crystal & space group & system & theory & result \\
\hline
ZrSe2Br2 & #12 & biaxially strained by -1.2% in the (001) plane & HSE06+D3 & maximum distance from Zr to its first-shell neighbors 2.801 Å; out-of-plane strain ε_⊥ for the (001) orientation 0.699 % \\
KZrF5 & #71 & - & r²SCAN & maximum distance from Zr to its first-shell neighbors 2.094 Å \\